formula & symmetry & system & theory & remark & result \\
\hline
Al2Sc & Fd-3m & Al interstitial (Al_i) & PBEsol + transition-state theory with r2SCAN vibrations & the same calculation in r2SCAN missed its lab check on diffusion in compounds; a lower path may exist & log10 of the defect diffusion coefficient in cm²/s at 300 °C -3.0 \\
gas-phase dissociation Ti(CF3)(OMe)3 → Ti(OMe)3 + CF3 & - & - & PBE0-D3(BJ)//ωB97X-D3(BJ) & not checked against measurements & BDE(0 K) 2.47 eV \\
tetragonal (P42/nmc) HfO2 with Be on 6.25% of the cation sites and compensating vacancies on 3.12% of the O sites & - & stress-free, one quasi-random Hf30Be2O62 cell & GGA-PBEsol & the same calculation in r2SCAN+rVV10 missed its lab check; the tetragonal cell is distorted, and is tetragonal only on average & energy above the polar orthorhombic phase (Pca2_1) -15.3 meV per formula unit \\
the reaction MoI* → Mo* + I* on Mo(110) precovered with 14.3 Si per nm² & - & 1.12 nm² cell & optB88-vdW//rev-vdW-DF2 & the same calculation in rev-vdW-DF2 missed its lab check on clean surfaces' barriers; the surface itself rearranges; an adsorbed state may be short-lived; the layer rearranges into a higher form than its reference, and a lower one may exist; the top lies below the separated reactants or products & intrinsic activation energy of the surface step, from the adsorbed reactant 0.19 eV \\
zinc-blende SiGe & F-43m & P on Ge's site next to a vacancy of Si, an ordered alloy, charge -1, spin 1, about C3v symmetry, nucleus: P with 3 Si at 2.30 Å, part of the defect, 3.72 Å from the atom with the most spin & HSE & the ground state is unsure; the isotropic part lacks core polarization & smallest-magnitude principal value of the ³¹P hyperfine tensor -10.7 MHz; intermediate-magnitude principal value of the ³¹P hyperfine tensor -10.8 MHz; ³¹P principal hyperfine coupling constant (largest in magnitude) -10.8 MHz \\
a-Al2O3 with an OH site density of 7.2 sites/nm² & - & inhibitor layer of pyridine (bound by pyridine → pyridine*), 1.11 nm² cell & HSE06-D3(BJ)//r2SCAN+rVV10 & r2SCAN+rVV10 missed its lab check on layers' densities and losses; one more molecule would fit; one patch of a glass that a learned potential made; the slab has a lower form & saturation uptake per unit area, until sites run out or further molecules gain over 0.5 eV less than the first 1.8 molecules per nm² \\
RuCp adsorbed on Ru/Si-terminated CsCl-type RuSi(110) & - & - & rev-vdW-DF2 & - & total net Bader charge summed over the adsorbate atoms -0.10 e; adsorption-induced work function change at a coverage of one adsorbate per 0.97 nm² -0.91 eV; largest harmonic frequency of the adsorbed species 3156 cm^-1 \\
monoclinic (P21/c) ZrO2 with Ga on 12.5% of cation sites and F on 6.25% of anion sites & - & stress-free, one quasi-random Zr28Ga4O60F4 cell & r2SCAN+rVV10 & - & mean Bader charge on Ga atoms 2.02 e; mean Bader charge on Zr atoms 2.69 e; mean Bader charge on O atoms -1.33 e; mean Bader charge on F atoms -0.79 e \\
pristine NiAl (110) facet & - & surface Al atom (bonded to 6 Ni and 2 Al, and to N of the adsorbate; 0.2 Å above the adsorbate-free surface's top heavy atom) beside intact adsorbed MeNH2, coverage 1.08 per nm² & r2SCAN+rVV10 & - & shortest Al–Ni bond 2.51 Å; max. Al-Ni bond distance 2.68 Å; internuclear distance of the aluminum-aluminum bond 2.88 Å; r(Al_surf–N_ads) 2.07 Å \\
low-density amorphous InGaZnO4 (5.24 g/cm³) & - & O atom (bonded to 2 In and 2 Zn; 3.54 Å from the defect) at interstitial H (charge -1; as a hydroxyl; nearest metals Zn at 2.4 Å, In at 2.7 Å, Zn at 2.8 Å, In at 2.9 Å and In at 2.9 Å) & HSE06 on r2SCAN geometries & such values missed their lab check; a learned potential made the glass; it may ionize in a larger cell; metals trap two of the electrons, and in HSE06 such forms are almost never as stable as charge +1; the sign means little, as η is near 1 & ¹⁷O quadrupole coupling constant (C_Q) 1.84 MHz \\
the aqueous cleavage of the Y-O bond of Y(OH)F(H2O)-OY(OH)2(H2O) (a cluster model of Y2O3) by H2O2 (keeping its O-O bond) & - & 3 further explicit waters, etchant at 1 mol/L, a path on which the metal first binds the new group & PBE0-D3(BJ)/SMD//B3LYP-D4 & this method missed its lab check; the metal has fewer neighbors than in many solids, so may react far more easily than its film; the metal may hold too few waters; ωB97M-V's barriers on metals are below measured ones; forms with a further bridge, which can be much lower, were left out & Gibbs energy of activation at 25 °C taken as the largest increase from the reactants or any preceding minimum 28.9 kJ/mol; log10 of the Eyring rate constant per bond (s⁻¹) at 25 °C and 1 M etchant 7.7 \\
one Cr atom on free-standing monolayer 1H-TaS2 with one S vacancy in the upper face & - & where it lands from below & rev-vdW-DF2 & the same calculation in r2SCAN+rVV10 missed its lab check & out-of-plane position relative to the sheet center plane -2.10 Å \\
amorphous Si4O5N2 & - & one NH3 molecule & PBE0-D3(BJ) on r2SCAN+rVV10 geometries & not checked against measurements; a learned potential made the glass & solution energy at the most stable site (relative to the free gas, negative if bound, median of 5 cells) -1.03 eV \\
Cu self-diffusion along the Σ17 (410)[001] symmetric tilt grain boundary in fcc Cu & - & - & RPBE & the same calculation in r2SCAN missed its lab check & Cu monovacancy formation energy 0.35 eV; self-interstitial formation energy in Cu 0.24 eV \\
substitutional F at the O site in a-InGaZnO with In:Ga:Zn = 5:1:6 & - & Fermi level at the conduction band minimum, against ½F2 and ½O2 & DD-PBE0 & a learned potential made the glass; not checked against measurements; some sites trap no further electrons & site-to-site standard deviation of the formation energy in charge state +1 0.28 eV \\
the aqueous conversion of [Ru(HO2)(OH)3(H2O)2] (octahedral, triplet, ligand bound by 1 O, protonated at O) to [Ru(HO2)(OH)3(H2O)2] (octahedral, singlet, ligand bound by 1 O, protonated at O) & - & ligand, in any protonation state: peroxide & LC-ωPBE-D3(BJ)/SMD//B3LYP-D4 with no outer waters & not checked against measurements & standard Gibbs energy change (ΔG°, 25 °C) 28.6 kJ/mol \\
bixbyite In2O3 & - & Ti-O pair (Ti_In–O_i), charge 0, spin 1/2, on the In site with 6 O at a mean 2.19 Å, about C1 symmetry, nucleus: Ti with 7 O at 1.85 to 2.23 Å, part of the defect, 1.85 Å from the atom with the most spin & HSE & not checked against measurements; this charge is never the stable one & nuclear quadrupole coupling constant C_Q of ⁴⁷Ti -38.5 MHz; quadrupole asymmetry parameter 0.23 \\
unimolecular decomposition of the free AsI2 cation to I + AsI⁺ & - & - & ωB97M-V//ωB97X-D3(BJ) & not checked against measurements & dissociation energy (T = 0 K) 2.18 eV \\
HCl attack on a TiF3-OTi(OH)3 cluster representing TiO2 with Ti–O bond rupture in aqueous medium & - & 3 further explicit waters, etchant at 1 mol/L, its parts already together, a path on which the metal first binds the new group & r2SCAN-D4/SMD//B3LYP-D4 & this method missed its lab check; includes the metal's uptake of water; the metal may hold too few waters; forms with a further bridge, which can be much lower, were left out & Gibbs free energy of the product complex relative to the separated reactants at 25 °C -13.3 kJ/mol \\
a-Si3N4 surface bearing 4.3 NH2 groups and 4.3 NH groups per nm² & - & reaction [C2H2N3]* + Hf(NMe2)4 → NMe2* + [C2H2N3]Hf(NMe2)3 (Hf(NMe2)4 = tetrakis(dimethylamido)hafnium) at a full inhibitor layer of 1,2,4-triazole (bound by triazole + NH2* → C2H2N3* + NH3; 3.4 per nm²), less one molecule per cell,, 1.16 nm² cell & r2SCAN+rVV10 & not checked against measurements; its edge-sharing tetrahedra may be unusually reactive; one patch of a glass that a learned potential made; the slab has a lower form & E_TS − E(separated reactants) 0.61 eV; activation energy from the adsorbed state 1.97 eV; reaction energy before product desorption, relative to the separated reactants -1.60 eV; ΔE_r for non-interacting reactants going to non-interacting products -0.81 eV \\
organosilicate glass (SiCOH) with CH3/Si = 2/3 (Si27C18O45H54 model) & - & reaction Si-CH3 + NH3 → Si-NH2 + CH4 of one molecule with one Si-CH3 bond, at one 1.83 Å bond picked for a low transition state, with the attacked Si bonded to 3 O and 1 C, and the leaving C to 3 H and 1 Si at angles of 110°, 110° and 113° to the bond & transition-state theory on r2SCAN+rVV10 & not checked against measurements; the glass is a bond-switching model; may be several orders of magnitude too high; no tunnelling or back reaction & log10 of the rate constant in s⁻¹ from the pre-reaction complex at 25 °C -9.3; base-10 logarithm of the per-bond reaction rate in s⁻¹ under equilibrium with the gas phase (p = 1 bar, T = 25 °C) -24.0 \\
reaction [In(C6H5O2)(H2O)5]²⁺ ⇌ [In(C6H4O2)(H2O)4]⁺ + H2O + H⁺ in aqueous solution & - & ligand, in any protonation state: catecholate & PBE0-D3(BJ)/SMD//B3LYP-D4 with 12 explicit outer waters & the same calculation in ωB97M-V/SMD missed its lab check; the method's mean absolute error on like measurements is 2.2 log units & acid dissociation exponent at 25 °C -0.6 \\
O-precovered Ru(0001) (θ = 0.25 ML, hcp hollows, 2×2 structure) & - & reaction aniline → NHPh* + H* (by N-H scission, with the H going to the surface's O), 1.01 nm² cell, gas at 10 Pa & transition-state theory on r2SCAN+rVV10 & this method missed its lab check on sticking probabilities; the saddle may be that of another motion; with estimated vibrations & log10 of the forward prefactor in s⁻¹ at 250 °C, with the adsorbed state as the initial state 12.6; decadic logarithm of the rate coefficient in s⁻¹ for reaction out of the adsorbed state at 250 °C 4.6 \\
the reaction IrF6(g) + 3 CH3CH2I(g) → Ir(s) + 3 C2H2(g) + 6 HF(g) + 3 HI(g) & - & - & optB88-vdW//rev-vdW-DF2 & this method missed its lab check, putting depositions too far uphill & ΔE_rxn (electronic) 4.09 eV; Δ_rG at 200 °C, p_i = 1 bar for every gas -2.14 eV; Δ_rG at 300 °C, p_i = 1 bar for every gas -3.27 eV; Δ_rG at 400 °C, p_i = 1 bar for every gas -4.41 eV \\
gaseous InMe2(OH2) & - & name: aquadimethylindium & binary-encounter-Bethe (BEB) theory on Hartree-Fock orbitals with an ωB97M-V threshold & not checked against measurements & total electron-impact ionization cross section Q_ion(8 eV) 0.403 Å²; total electron-impact ionization cross section Q_ion(10 eV) 0.963 Å²; total electron-impact ionization cross section Q_ion(12 eV) 1.66 Å²; total electron-impact ionization cross section Q_ion(15 eV) 2.86 Å²; total electron-impact ionization cross section Q_ion(20 eV) 5.52 Å²; total electron-impact ionization cross section Q_ion(30 eV) 9.17 Å² \\
amorphous In-Zn mixed oxide with a molar In-to-Zn ratio of 1:2 & - & Zn atom (bonded to 4 O; 2.65 Å from the defect) at interstitial H (charge -1; as H on metal; nearest metals Zn at 1.6 Å, In at 1.9 Å, Zn at 2.7 Å, Zn at 2.8 Å and Zn at 2.8 Å) & HSE06 on r2SCAN geometries & such values missed their lab check; a learned potential made the glass; the structure isn't a minimum in HSE06; usually not the lowest form at this charge & C_Q(⁶⁷Zn) 17.0 MHz \\
isolated slab with 6 metal-atom layers built from bulk ferroelectric Pca21 ZrO2 in the (001) orientation & - & polar axis c, with 2 H2O taken up on each face and 1 × (H⁺ taken off on the positive face and H⁺ added on the negative face) per 27 Å² cell & r2SCAN on r2SCAN+rVV10 geometries & not checked against measurements & surface formation energy (mean of both faces, relative to the crystal and free H2O at 0 K) -0.2 J m-2; formation energy relative to monoclinic P21/c bulk and gas-phase H2O at 0 K -13.8 meV per cation; bulk energy difference ΔE, parent phase minus monoclinic (P21/c) phase 50.0 meV per cation \\
oxygen atom at a regular site near the amorphous HfO2/amorphous In2O3 interface & - & 2.6 Å into the amorphous In2O3 from interface 2, total charge +1, reaction: O-H → H on another O, sought towards the channel's middle & HISS & one path at one site in one model; an end point may not be fully relaxed; may include a change elsewhere in the stack; the end differs between HSE06 and r2SCAN; not checked against measurements & reverse energy barrier 0.77 eV; reaction energy (negative = exothermic) -0.69 eV \\
cubic GaP & - & vacancy-vacancy pair (v_Ga–v_P), charge -3, spin 1/2, about Cs symmetry, nucleus: P with 4 Ga at 2.36 to 2.37 Å, 6.03 Å from the atom with the most spin, mean of 2 alike & HSE & the isotropic part lacks core polarization & ³¹P Fermi contact hyperfine constant 62.0 MHz; anisotropic part of the ³¹P hyperfine tensor, (A∥ − a_iso)/2 4.39 MHz \\
perovskite CaTiO3 with 2 Al for Ti and 1 O vacancy in 8 formula units & - & lowest arrangement found, stress-free, space group P1, pseudocubic axes a ≤ b ≤ c, single domain at 0 K and fixed strain & r2SCAN+rVV10 with PBEsol's Born charges and ε∞ & this method missed its lab check; the cell is polar, so this may be a frozen ferroelectric's response; r2SCAN+rVV10 overestimates undoped CaTiO3's permittivity & c-axis large-signal dielectric constant κ for a ±1 MV/cm field swing 147; field-induced polarisation along c at 1 MV/cm, stiffer sense 11.39 μC cm⁻²; electrostatic energy density stored under a c-axis field of 1 MV/cm in the stiffer sense 4.61 J/cm³; field-induced polarization at 1 MV/cm along c (softer field polarity) 14.42 μC cm⁻²; electrostatic energy density stored under a field of 1 MV/cm applied in the softer sense of the c axis 5.22 J/cm³ \\
gaseous HfH2Cl & - & name: chlorodihydridohafnium & CCSD(T)//ωB97X-D3(BJ) & not checked against measurements & vertical ionization potential 7.87 eV; adiabatic ionization energy (AIE) 7.41 eV; vertical EA 0.85 eV; electron affinity (adiabatic) 0.89 eV; anion VDE 1.19 eV \\
W (110), bare & - & reaction HfCpCl3 → Hf(C5H5)Cl2* + Cl* (HfCpCl3 = trichloro(cyclopentadienyl)hafnium) at a full inhibitor layer of acetylacetone (enol) (bound by Hacac → C5H7O2* + ½ H2; 2.7 per nm²), less one molecule per cell,, 1.48 nm² cell & r2SCAN+rVV10 & - & length of the reacting Hf–Cl bond in the transition-state structure 3.24 Å; length of the reacting Hf–W bond in the transition-state structure 2.90 Å; length of the reacting Cl–W bond in the transition-state structure 2.90 Å \\